DFT results

1. C-type Y₂O₃, F_O–Ge_Y, charge -1, spin 1/2, on the Y site with 6 O at a mean 2.28 Å, about C1 symmetry, nucleus: Y with 1 F at 2.22 Å and 5 O at 2.23 to 2.34 Å, 3.48 Å from the atom with the most spin: r2SCAN on HSE06 geometries (remark: the isotropic part lacks core polarization) ⁸⁹Y isotropic hyperfine coupling constant -9.69 MHz, A_dip(⁸⁹Y) (A∥ = A_iso + 2A_dip) -1.92 MHz